Computed values

| Compound | Case | Method | Remark | Quadrupole coupling C_Q of ¹⁷O [MHz] | Field-gradient asymmetry η |
|---|---|---|---|---|---|
| amorphous InGaZnO4 of low density (4.75 g/cm³) | O atom (bonded to 1 In, 1 Ga and 1 Zn; 3.33 Å from the defect) at an O vacancy (charge +2; the missing O was bonded to 2 In and 1 Ga; nearest metals Ga at 2.0 Å, In at 2.4 Å, Zn at 2.8 Å, Ga at 2.8 Å and In at 2.8 Å) | DFT-r2SCAN | such values missed their lab check; a learned potential made the glass; includes a lasting rearrangement of the glass | 4.59 | 0.55 |